Simulation summary

We ran PET-OMat-S (machine-learned potential) on hexagonal ThPtIn in P-62m and found that its ΔE_f is -1.0 eV atom⁻¹.

When a neutral Ag vacancy in Mo5RuAgAl in Pmm2 (32-atom cell) is calculated with PBEsol (remark: doubtful: the average over energy may be far from the value at the Fermi level itself, and can even change the other way), the density of states within about 0.4 eV of the Fermi energy is 0.645 states/eV per atom.

When a neutral vacant ruthenium site (next to 2 Co and 10 Ru) in rhombohedral Ru5Co in R32 (in the ruthenium-rich limit, using a cell of 24 atoms) is calculated with PBEsol, the E_f is 2.7 eV.

We ran HISS on a neutral vacant molybdenum site (site 1 of 2) in monoclinic NbWMo2C2 in P21 (cell size N_atoms = 24) and found that its density of states within about 0.4 eV of the Fermi energy is 0.361 states/eV per atom.